Calculations on TiCoCuAl (space group Pmm2) with LDA yield an electronic DOS in a window of about ±0.2 eV centered on the Fermi energy of 0.765 states/eV per atom and a mean Fermi velocity ⟨v_F⟩ of 3.112 10⁵ m/s. Calculations on CuPt-ordered InAs0.5Sb0.5 with vdW-DF-C09 (remark: doubtful) yield an electronic DOS in a window of about ±0.2 eV centered on the Fermi energy of 0.023 states/eV per atom. Calculations on the (0001) surface of ScZn3 (space group P63/mmc) (4.3 Å film) with PBEsol yield an electronic DOS in a window of about ±0.2 eV centered on the Fermi energy of 1.080 states/eV per atom. With PBEsol, we obtain for the PdNiIn3(11-20) surface (space group P3m1) (slab thickness = 8.9 Å) an electronic DOS in a window of about ±0.2 eV centered on the Fermi energy of 0.445 states/eV per atom. Calculations on 1T-TiSe2 (space group P-3m1) with PBE+D3(BJ) yield an electronic DOS in a window of about ±0.2 eV centered on the Fermi energy of 0.311 states/eV per atom and a mean Fermi velocity ⟨v_F⟩ of 4.183 10⁵ m/s. Calculations on the Co2PtNi2(11-20) surface (space group R3m) (slab thickness = 3.9 Å) with r2SCAN yield an electronic DOS in a window of about ±0.2 eV centered on the Fermi energy of 0.847 states/eV per atom, a DOS spin polarization near E_F of -55.99 % and a max. atomic spin moment m_s of 2.152 Bohr magnetons. With r2SCAN, we obtain for a (001) surface slab of AgCu (~9 Å thick, outermost Ag replaced by Ir) (remark: doubtful: the average over energy may be far from the value at the Fermi level itself, and can even change the other way) an electronic DOS in a window of about ±0.2 eV centered on the Fermi energy of 0.603 states/eV per atom. Calculations on HfZrTaSe6 (space group Cm) with PBE+D3(BJ) yield an electronic DOS in a window of about ±0.2 eV centered on the Fermi energy of 0.316 states/eV per atom. Calculations on the Sr2CuO3(010) surface (space group Immm) (slab thickness = 5.9 Å) with PBE yield an electronic DOS in a window of about ±0.2 eV centered on the Fermi energy of 0.324 states/eV per atom. With PBEsol, we obtain for the FeNiB(010) surface (space group Ima2) (slab thickness = 10.0 Å) an electronic DOS in a window of about ±0.2 eV centered on the Fermi energy of 0.787 states/eV per atom, a DOS spin polarization near E_F of -43.55 % and a max. atomic spin moment m_s of 2.406 Bohr magnetons. With PBE, we obtain for the (001) surface of B20 RhGe (space group P213) (9.7 Å film) an electronic DOS in a window of about ±0.2 eV centered on the Fermi energy of 0.541 states/eV per atom. Calculations on the CaCo2P2(100) surface (space group I4/mmm) (slab thickness = 5.7 Å) with LDA yield an electronic DOS in a window of about ±0.2 eV centered on the Fermi energy of 0.511 states/eV per atom and a max. atomic spin moment m_s of 0.000 Bohr magnetons.